Simulation summary

| Formula | Symmetry | Case | Theory | Remark | Result |
|---|---|---|---|---|---|
| thermal ALD of RuAl on Al-terminated RuAl(100) from Ru(Me-amd)2(CO)2, then Al(C2H5)3 | - | doses: 10 Pa for 2 s then 100 Pa for 10 s, with 5 s purges, Me-amd: N,N'-dimethylacetamidinate | a mean-field microkinetic model on optB88-vdW//rev-vdW-DF2 (worse than guessing on published processes) | this model missed its lab check; depends on steps whose barriers are unknown; growth from the precursor alone may be false; the precursor already loosens a ligand as it lands; the model has no sink for the precursor's carbon, so any that stays limits growth; no growth of RuAl, with solid Al2O3 favoured; that may be false, as this functional puts deposition too far uphill | net growth per cycle (GPC) of Al at 100 °C 0.0097 atoms/nm² |
| monoclinic HfO2 | P21/c | C on O's site next to a vacancy of O, on the O site with 4 Hf neighbours at a mean 2.20 Å and the O site with 3 Hf neighbours at a mean 2.08 Å, net spin 1 μB at charge +1 and 0 μB at charge 0 | HISS | one charge is never the lowest (negative U) | generalized coordinate change ΔQ, charge states +1/0 3.05 amu^½ Å; largest shift in atomic position between the relaxed +1 and 0 charge states 0.11 Å |
| zinc-blende GaAs | F-43m | Cr on Ga's site, charge -1, spin 2, about Cs symmetry, nucleus: As with 3 Ga at 2.41 to 2.44 Å and 1 Cr at 2.49 Å, 2.49 Å from the atom with the most spin, mean of 2 alike | DD-PBE0 on HSE06 geometries | - | ⁷⁵As nuclear quadrupole coupling constant -94.4 MHz; atomic spin population (Voronoi partitioning) -0.018 electrons |
| Sn at the coincidence interface of Cu(111) with W(110) | - | substituting for Cu 3.1 Å from the interface plane, one solute atom per 1.11 nm², matched at 10:8 surface cells, rotated by 5.3°, W strained by -0.3% and -2.3% | r2SCAN meta-GGA | not checked against measurements; an idealized interface, with no sites tried inside the W | ΔE_seg (bulk Cu substitutional reference, negative = exothermic segregation) -0.21 eV |
| titanium monosilicide | Pnma, no. 62 | free-standing wire, 1.36 nm across and running along [010],, 36 atoms per repeat, as Ti18Si18, 300 K, current along the wire | r2SCAN meta-GGA | not checked against measurements; magnetic here, unlike the bulk, perhaps spuriously; functionals differ widely on its moments; another spin state competes | ballistic quantum conductance at ΔEF = -0.2 eV 5.27 G₀; ballistic quantum conductance at ΔEF = -0.1 eV 4.04 G₀; ballistic quantum conductance at ΔEF = +0.1 eV 4.34 G₀; ballistic quantum conductance at ΔEF = +0.2 eV 3.38 G₀ |
| amorphous oxide with a metal composition of In:Ga:Zn = 4:1:1 | - | O atom (bonded to 1 In, 1 Ga and 1 Zn; 3.85 Å from the defect) at an O vacancy (charge 0; the missing O was bonded to 2 In, 1 Ga and 1 Zn; nearest metals Zn at 1.7 Å, Ga at 2.0 Å, In at 2.4 Å, In at 2.6 Å and Ga at 3.2 Å) | LAK on r2SCAN geometries | such values missed their lab check; a learned potential made the glass | ¹⁷O QCC (C_Q) 4.71 MHz |
| bixbyite indium oxide | Ia-3, no. 206 | hafnium–nitrogen defect pair (Hf_In–N_O), charge 0, C1 symmetry, local vibrational mode: the only one | PBEsol at r2SCAN's lattice | its lab check passed, but had no case like this | harmonic wavenumber ν̃ 697 cm-1 |
| 4H-silicon carbide | - | interstitial arsenic atom, 4H polytype, charge +5, no free-carrier scattering, 1e20 defects/cm³ | r2SCAN + T-matrix and Boltzmann transport | this method missed its lab check on dopants that give free carriers; the defect's scattering is probably a little low | mean defect-induced phonon scattering rate at 2 THz 0.62 ns⁻¹; mean defect-induced phonon scattering rate at 3 THz 3.4 ns⁻¹; mean defect-induced phonon scattering rate at 4 THz 13 ns⁻¹; mean defect-induced phonon scattering rate at 6 THz 160 ns⁻¹; mean defect-induced phonon scattering rate at 8 THz 250 ns⁻¹; mean defect-induced phonon scattering rate at 12 THz 260 ns⁻¹ |
| non-crystalline Ga-Zn oxide of metal composition Ga:Zn = 2:1 | - | O atom (bonded to 2 Ga and 1 Zn; 3.60 Å from the defect) at interstitial H (charge -1; as a hydroxyl; nearest metals Ga at 2.4 Å, Zn at 2.7 Å, Ga at 2.8 Å, Ga at 3.0 Å and Ga at 3.0 Å) | r2SCAN meta-GGA | not checked against measurements; a learned potential made the glass; metals trap two of the electrons; without the cell's charged background, about 0.2 eV higher per unit of positive charge; with the core hole its sign may differ | initial-state O 1s core-level shift (CLS) from the mean O binding energy in the defect-free film 0.19 eV; ΔEB(O 1s, initial state) with respect to the same site in the defect-free cell -0.06 eV |
| unpassivated germanium (100) in the p(2×2) tilted-dimer structure | - | surface Ge atom (bonded to 3 Ge, and to N of the adsorbate; 0.5 Å below the adsorbate-free surface's top heavy atom; one of 3 alike) beside the adsorbed product of the step Sn(NMe2)4 → Sn(NMe2)3* + NMe2*, coverage 0.78 per nm² | r2SCAN ΔSCF on r2SCAN+rVV10 geometries | its lab check passed, but had no case like this; a 3p hole stands in for the 3d one; the product may have lower forms | EB(Ge 3d5/2) (adsorbate-free surface E_vac = 0, calibrated to one experimental line) 34.16 eV; Ge 3d5/2 chemical shift referenced to the substrate's own Ge 3d5/2 line 0.36 eV; initial-state contribution to the substrate-referenced germanium 3d5/2 binding-energy shift 0.24 eV; screening component of the substrate-referenced germanium 3d5/2 binding-energy shift 0.12 eV |
| rock salt magnesium oxide | - | gallium–vacancy defect pair (Ga_Mg–V_Mg), in its lowest form at each charge | HSEsol | not checked against measurements | (+/0) charge transition level above the VBM 0.35 eV; d(ET − EV)/dp, +1/0 level -5 meV/GPa; pressure coefficient of EC − ε(+1/0) 69 meV/GPa |
| diniobium nitride | P-31m, no. 162 | interstitial fluorine atom, under 1 bar of F2, if no compound forms | r2SCAN+rVV10 on rescaled r2SCAN geometries | not checked against measurements; beyond the dilute limit, so only a formal value | log10 of the fluorine solubility (atoms per host atom) at 100 °C 7.5; log10 of the fluorine solubility (atoms per host atom) at 400 °C 2.0; log10 of the fluorine solubility (atoms per host atom) at 800 °C -0.4 |
| near-interface interstitial H atom in the HfO2-on-GaAs(110) stack | - | 1.9 Å into the GaAs from interface 2, the lower (110) face of GaAs against HfO2, bonded to 1 As + 1 Ga at charge +1, bonded to 1 Ga at charge -1 | r2SCAN meta-GGA | one site in one model; shallow levels aren't counted; includes a wider rearrangement of the stack; its depth differs with its charge | thermodynamically stable charge state for EF at the GaAs valence band maximum 1 e; stable charge state at the CBM of GaAs -1 e |
| diamond cubic silicon | Fd-3m, no. 227 | sulfur–sulfur defect pair (S_Si–S_Si), charge +1, spin 1/2, about D3d symmetry, nucleus: Si with 4 Si at 2.35 to 2.36 Å, 3.86 Å from the atom with the most spin, mean of 6 alike | HSE06 hybrid DFT | probably depends on the cell's size; sensitive to the k-mesh; the isotropic part lacks core polarization | ²⁹Si HFC Axx (principal value of smallest magnitude) -13.3 MHz; ²⁹Si principal hyperfine coupling constant (intermediate in magnitude) -13.4 MHz; silicon-29 hyperfine interaction along the principal axis of strongest coupling -14.6 MHz |
| Se-doped InN (P63mc, 2.78% of N sites substituted, 8.9×10²⁰ cm⁻³) | - | periodic array of neutral dopants, at the undoped r2SCAN lattice, no spin-orbit coupling | LAK on r2SCAN geometries | the same calculation in HSE06 missed its lab check | Fermi level position above the VBM 1.878 eV; increase in the optical gap ΔEg,opt 1.686 eV; electron effective mass from the plasma frequency 0.413 m₀; unscreened free-carrier plasma energy 1.72 eV |
| Os2Al3 | I4/mmm, no. 139 | suspended (110)-oriented film, 0.44 nm in thickness,, 2 atomic layers, 300 K, current along [1-10] | PBEsol + non-self-consistent spin-orbit coupling on rescaled r2SCAN geometries | not checked against measurements | width-normalised ballistic conductance for a chemical potential shift of -0.2 eV 3.15 G₀/nm; width-normalised ballistic conductance for a chemical potential shift of -0.1 eV 3.15 G₀/nm; width-normalised ballistic conductance for a chemical potential shift of +0.1 eV 1.79 G₀/nm; width-normalised ballistic conductance for a chemical potential shift of +0.2 eV 1.93 G₀/nm |
| SiH2I2* → SiHI2* + H* on TaSi2(10-12), Si-terminated, 7.9 CH3O nm⁻² precoverage | - | 1.53 nm² cell | harmonic transition-state theory on RPBE//rev-vdW-DF2 | the surface itself rearranges; the layer rearranges into a lower form than its reference; the layer has a lower arrangement that the search missed; counts from the reactant's rearranged layer; the top may be too high, as its layer is in a higher form than the reactant's; the search may have missed a lower arrangement of the layer; may include a further rebuilding of the surface | log10 of the reverse rate constant in s⁻¹ at 300 °C, per site at unit coverages 1.7 |
| [TeO2(HO2)2(OH)2]²⁻ dissolved in water | - | octahedral, singlet, ligand bound by 2 O, protonated at O ×2; ligand, in any protonation state: peroxide | B3LYP-D4/C-PCM with no outer waters | - | max. harmonic vib. freq. 3749 cm-1 |
| non-crystalline In-Zn oxide of metal composition In:Zn = 5:1 | - | O atom (bonded to 4 In; 3.15 Å from the defect) at interstitial H (charge -1; as H on metal; nearest metals In at 1.8 Å, In at 2.3 Å, In at 2.4 Å, In at 3.6 Å and In at 3.7 Å) | HSE06 on r2SCAN geometries | such values missed their lab check; a learned potential made the glass; usually not the lowest form at this charge; includes a lasting rearrangement of the glass | ¹⁷O QCC (C_Q) 1.15 MHz |
| Ni_W–H_ad defect pair in a free-standing trigonal-prismatic (2H) WSe2 monolayer | - | - | rev-vdW-DF2 | such values missed their lab check | (-/2-) charge transition level above the VBM 2.16 eV; (-/2-) charge transition level below the CBM -0.57 eV; position of the -1/-2 defect transition level relative to E_vac -3.15 eV |
| wurtzite gallium nitride | P63mc, no. 186 | silver dopant on a gallium site, charge -1, spin 1/2, about C3v symmetry, nucleus: Ga with 4 N at 1.95 to 1.96 Å, 7.3 Å from the atom with the most spin | HSE06 hybrid DFT | the isotropic part lacks core polarization | isotropic hf interaction constant a of ⁶⁹Ga 9.43 MHz; dipolar hyperfine coupling T(⁶⁹Ga) (A∥ = A_iso + 2T) 0.87 MHz |
| hexagonal La2O3 | P-3m1 | N on O's site, net spin 0 μB at charge +5 and 1 μB at charge +4 | DD-r2SCAN | an unsure charge correction; such values missed their lab check | emission FWHM at 0 K for electron capture in charge state +5 0.55 eV |
| alpha-alumina | - | carbon–vacancy defect pair (C_Al–V_O), net spin 0 μB at charge +3 and 1 μB at charge +2, in a metastable form at charge +3 | HISS | one charge is never the lowest (negative U); such values missed their lab check | emission FWHM at 0 K for electron capture in charge state +3 0.91 eV; free-to-bound emission linewidth at 0 K (hole capture in charge state +2) 1.00 eV |
| clean Al(111) | - | C atom (bonded to 3 H and N; C-N 1.45 Å; one of 4 alike) of intact adsorbed Sn(NMe2)4, coverage 0.91 per nm² | r2SCAN on r2SCAN+rVV10 geometries | partly dissociated, with a bond stretched by over 18%; at best metastable, as a reacted form is lower; the hole is probably overscreened in this small cell; a charge-transfer final state, so the main line may lie higher | q_Bader(C) with the core hole (hole charge included) -0.74 e; adsorbate Bader electron gain in the core-hole state (overstates charge transfer) 0.58 |
| non-crystalline In-Zn oxide of metal composition In:Zn = 1:2 | - | O atom (bonded to 1 In and 3 Zn; 3.06 Å from the defect) at an O vacancy holding two H (charge 0; as two H on metals; the missing O was bonded to 1 In and 3 Zn; nearest metals Zn at 1.9 Å, Zn at 2.0 Å, In at 2.1 Å, Zn at 2.7 Å and Zn at 2.9 Å) | LAK on r2SCAN geometries | such values missed their lab check; a learned potential made the glass | ¹⁷O QCC (C_Q) 1.42 MHz |
| amorphous In-Ga-Zn oxide (In:Ga:Zn = 1:1:2) | - | H that isn't a hydroxyl's at an O vacancy holding one H (charge 0; with one electron trapped on metals) | LAK on r2SCAN geometries | not checked against measurements; a learned potential made the glass; such forms are almost never the stable ones; some sites may ionize in a larger cell; some sites have a separate and much higher structure than the next lower charge's | mean ¹H A_iso over 22 sites 39 MHz; minimum isotropic ¹H hyperfine coupling constant over 22 sites 1.0 MHz; isotropic part of the ¹H hyperfine tensor (highest value among 22 sites) 198 MHz; ¹H isotropic HFCC std. dev. (1σ, 22 sites) 47 MHz; isotropic ¹H hyperfine constant averaged over the 4 sites coordinated by 1 Ga and 1 Zn 29 MHz; isotropic ¹H hyperfine constant averaged over the 3 sites coordinated by 1 In and 1 Zn 59 MHz |
| out-diffusion of nitrogen at the (10-11) face of ruthenium | - | the most weakly bound atom of an adsorbed layer of 4.5 N atoms/nm² (3 per cell), with the others left on the surface, from its most stable site up to 2.15 Å deep to that on the surface | BEEF-vdW + harmonic transition-state theory on rescaled rev-vdW-DF2 geometries and vibrations | not checked against measurements; almost no barrier, so only a formal rate | decimal logarithm of the rate constant k in reciprocal seconds at 200 °C 13.0; decimal logarithm of the rate constant k in reciprocal seconds at 300 °C 13.0; decimal logarithm of the rate constant k in reciprocal seconds at 400 °C 12.9 |
| a Ga vacancy with added 2 H near the interface of Al2O3 on GaN(0001) | - | 3.4 Å into the GaN from interface 1, the Ga face, (0001), of GaN against Al2O3 | TASK | one site in one model; a metastable level in HSE06; includes a wider rearrangement of the stack; an unsure charge correction; the same calculation in HSE06 missed its lab check | thermodynamic charge-state transition energy (+5/+4) from the valence band top of GaN 0.22 eV |
| AlSb | F-43m | interstitial C | DD-RSH-CAM | a lower state may be missing; a charge may not be stable; unreliable, as a larger cell changes the relaxation energy greatly; this method missed its lab check on levels | Franck-Condon shift dFC for capture of a hole by a center of charge -1 0.38 eV |
| α-quartz SiO2 | P3221 | Re on Si's site, charge +1, spin 1, about C2 symmetry, nucleus: O with 2 Si at 1.60 to 1.62 Å, 3.52 Å from the atom with the most spin, mean of 2 alike | HSE06 hybrid DFT | - | ¹⁷O HFC principal value Aii (lowest in magnitude) -0.09 MHz; oxygen-17 hyperfine interaction tensor eigenvalue with the middle absolute value -0.15 MHz; principal component of A(¹⁷O) with the largest absolute value -0.96 MHz; core-polarization contribution to the ¹⁷O isotropic hyperfine coupling constant 0.09 MHz |
| Gd–Si co-doped polar o-phase Hf0.5Zr0.5O2 (Pca2_1) with Gd on 12.5% and Si on 6.25% of cation sites, compensated by vacancies on 3.12% of O sites | - | stress-free, one quasi-random Hf13Zr13Gd4Si2O62 cell, single domain, axis 1 the long one and 3 along the polarization as counted from fluorite | HSE06 hybrid DFT | not checked against measurements; the polar phase is strongly distorted; a more distorted form of the stress-free polar phase is lower | piezoelectric tensor element e33 -1.56 C m⁻²; piezoelectric tensor element e31 -2.04 C m⁻²; piezoelectric tensor element e32 -1.29 C m⁻²; piezoelectric tensor element e15 -0.05 C m⁻²; piezoelectric tensor element e24 0.43 C m⁻² |
| clean β-Ga2O3(010) | - | reaction Ga(acac)* + Hacac(g) → Ga(acac)2* + H* (on O) at a top Ga atom (originally bonded to 3 O), 1.37 nm² cell | ωB97M-V//r2SCAN+rVV10 | not checked against measurements; a state may be metastable; crowded by its periodic images; the surface is metastable, as it has a lower form | ligand uptake energy (negative = exothermic) -2.42 eV |